LiInTe2 [No. 164] / LDA / K0 39 GPa